With r2SCAN meta-GGA, we obtain for Rh5Ir4Zn (P4/mmm) a perceptual lightness L* of 90, a color coordinate a* of -1, a b* value of 1 and a CIE 1976 a,b chroma of 1.
With r2SCAN meta-GGA, we obtain for Mg2PdSi (P6_3/mmc) a perceptual lightness L* of 78, a color coordinate a* of -1, a b* value of 3 and a CIE 1976 a,b chroma of 3.
With r2SCAN meta-GGA, we obtain for Ti3MoC4 (R-3m) a perceptual lightness L* of 72, a color coordinate a* of 2, a b* value of -4 and a CIE 1976 a,b chroma of 5.
Calculations on Ti2SiAs3 (P-4m2) with r2SCAN meta-GGA yield a perceptual lightness L* of 79, a color coordinate a* of -1, a b* value of 0.00 and a CIE 1976 a,b chroma of 1.
Calculations on Y2NiPt3Ga2 (P3m1) with r2SCAN meta-GGA yield a perceptual lightness L* of 79, a color coordinate a* of 0.00, a b* value of 9 and a CIE 1976 a,b chroma of 9.
Calculations on Y2CoIrAl4 (Amm2) with r2SCAN meta-GGA yield a perceptual lightness L* of 77, a color coordinate a* of 1, a b* value of 0.00 and a CIE 1976 a,b chroma of 1.
With r2SCAN meta-GGA, we obtain for Ag5ZnIn (P4/mmm) a perceptual lightness L* of 95, a color coordinate a* of -6, a b* value of 14 and a CIE 1976 a,b chroma of 15.
Calculations on Cu3Ag (C2/m) with r2SCAN meta-GGA yield a perceptual lightness L* of 86, a color coordinate a* of 2, a b* value of 8 and a CIE 1976 a,b chroma of 8.